First-principles data

r2SCAN on HSE06 geometries run on baddeleyite-type HfO2, tungsten-lutetium pair (W_Hf–Lu_Hf), charge -1, spin 1, about C1 symmetry, nucleus: Hf with 7 O at 2.04 to 2.24 Å, 3.4 Å from the atom with the most spin finished: atomic spin population (Voronoi partitioning) = 0.005 electrons
HSE06-D3(BJ)//r2SCAN+rVV10 with a ωB97M-V cluster correction run on (10-10) face of beta-Si3N4 carrying 4.5 NH2 and 4.5 NH groups per square nanometer, etch step (*N)2SiF2 + HF(g) → (*N)SiF3 + *NH (HF breaking the Si-N back bond; once the site has reacted with 1 HF), 1.32 nm² cell (remark: r2SCAN+rVV10 missed its lab check on barriers) finished: activation energy from the adsorbed state = 1.94 eV, E(TS) − E(separated reactants) = 1.12 eV, energy barrier for the reverse reaction = 2.15 eV
HSE06 ΔSCF on r2SCAN geometries run on wurtzite GaN (P63mc), B on Ga's site next to Cd on Ga's site, charge -1, atom: B with 4 N at 1.57 to 1.71 Å, part of the defect (remark: such values missed their lab check, which had only other elements) finished: B 1s core-level shift with respect to B_Ga in the 0 charge state = -0.54 eV
r2SCAN on HSE06 geometries run on α-quartz SiO2 (P3221), sodium-boron pair (Na_i–B_Si), charge +1, spin 1/2, about C1 symmetry, nucleus: O with 1 Si at 1.67 Å and 1 Na at 2.26 Å, with the most spin (remark: not fully relaxed; in a test radical the isotropic part was over 25% off the all-electron value) finished: ¹⁷O isotropic hyperfine coupling constant = -94.5 MHz, ¹⁷O dipolar hyperfine coupling T (A∥ = a_iso + 2T) = -128 MHz
PBE0-D4//rev-vdW-DF2 run on solid Cu3(C9H24N3Si2)2(hmds) (C9H24N3Si2 has SMILES CN(C)C(=N[Si](C)(C)C)[N-][Si](C)(C)C), molecular crystal, space group C2/c, 2 formula units per primitive cell (remark: the same calculation in rev-vdW-DF2 missed its lab check on differences between like compounds) finished: sublimation energy at 0 K without ZPE = 148.5 kJ mol⁻¹, ΔH_sub(298 K) = 146.5 kJ mol⁻¹, D4 term of the sublimation energy excluding zero-point and thermal effects = 180.8 kJ mol⁻¹
optB88-vdW//rev-vdW-DF2 run on NH2* on Cl-precovered Ru(0001), 5.9 Cl nm⁻², 1.02 nm² cell (remark: the same calculation in rev-vdW-DF2 missed its lab check on clean surfaces) finished: formation energy referenced to gas-phase NH3 and H2 = -0.57 eV, change in E_ads with respect to the pristine surface (positive = less strongly bound) = 0.16 eV
PBEsol on r2SCAN geometries run on hexagonal TaN (P-6m2), yttrium diffusion via vacancies, on Ta's site, paired with a vacancy of Ta (remark: not checked against measurements) finished: E_b(solute–vacancy), with E_b > 0 for attraction = 0.86 eV
HSE06 ΔSCF on r2SCAN+rVV10 geometries run on (2×2) adatom and rest-atom reconstruction of bare Si(111), surface Si atom (bonded to 2 Si, and to C of the adsorbate; 0.3 Å above the adsorbate-free surface's top heavy atom) beside intact adsorbed pyridine, coverage 0.65 per nm² (remark: the real surface's full reconstruction is left out) finished: binding energy E_b of the silicon 2p3/2 level with respect to the vacuum level of the surface without adsorbates (calibrated to one measured line) = 104.44 eV, Si 2p3/2 chemical shift referenced to the substrate's own Si 2p3/2 line = 0.33 eV
HSE06 on r2SCAN geometries run on amorphous 2:1:1 indium-gallium-zinc oxide, O atom (neighbours Ga at 1.85 Å (which has 4 O), Zn at 1.91 Å (4 O), In at 2.23 Å (5 O), In at 2.24 Å (6 O); 3.13 Å from the defect) at an O vacancy (charge +2; the missing O was bonded to 1 In and 2 Ga; nearest metals Ga at 1.7 Å, Ga at 2.2 Å, In at 2.3 Å, Zn at 3.1 Å and In at 3.3 Å) (remark: such values missed their lab check; a learned potential made the glass; includes a lasting rearrangement of the glass; the sign means little, as η is near 1) finished: ¹⁷O QCC (C_Q) = 0.93 MHz, asymmetry η_Q of the quadrupole coupling tensor = 0.96
r2SCAN-D4/SMD//B3LYP-D4 run on the aqueous cleavage of the Zr-O bond of Zr(OH)3-OSi(OH)3 (a cluster model of a silicate of Zr) by H2O2 (keeping its O-O bond), 3 further explicit waters, etchant at 1 mol/L, a path on which the metal first binds the new group (remark: this method missed its lab check; the metal has fewer neighbors than in many solids, so may react far more easily than its film; the metal may hold too few waters; ωB97M-V's barriers on metals are below measured ones; forms with a further bridge, which can be much lower, were left out) finished: Gibbs free energy barrier at 25 °C (largest rise from the reactants or any preceding minimum) = 48.1 kJ mol⁻¹, decadic logarithm of the Eyring–Polanyi rate per bond in s⁻¹ at 25 °C with etchant at 1 mol dm⁻³ = 4.4
RPBE//rev-vdW-DF2 run on CH4 adsorbed on Ni/Si-terminated NiSi(111) precovered with 5.2 CH3 per nm², 1.16 nm² cell (remark: the same calculation in rev-vdW-DF2 missed its lab check on clean surfaces) finished: adsorption energy, with more negative values meaning stronger binding = 0.08 eV, change in E_ads with respect to the pristine surface (positive = less strongly bound) = 0.02 eV
r2SCAN+rVV10 run on hydrogen-passivated Si0.5Ge0.5(100)-2×1 surface with a single H bonded to every dimer atom, etch step (*Ge)(*Si)(*SiH)GeH + HF(g) → (*Ge)(*SiH)GeHF + *SiH (HF breaking the Ge-Si back bond), at the Ge that starts bonded to H at 1.54, Si at 2.40, Si at 2.46 and Ge at 2.44 Å, whose 2.40 Å bond breaks, 1.22 nm² cell (remark: one random arrangement of the alloy) finished: Ge-F distance at the transition state (a bond that the reaction forms) = 2.08 Å, Si-H distance at the transition state (a bond that the reaction forms) = 1.84 Å, scissile F–H bond length in the transition structure = 1.11 Å, scissile Ge–Si bond length in the transition structure = 3.08 Å, lower bound for the imaginary wavenumber at the transition state = 587 cm-1